With PBEsol, we obtain for Pca2₁ ZrO2 with Si on 3.12% and Ce on 3.12% of the cation sites (σ = 0, single SQS configuration, Zr30SiCeO64) (remark: not checked against measurements) a lattice constant a of 5.271 Å, a lattice constant b of 5.048 Å and a lattice constant c of 5.073 Å.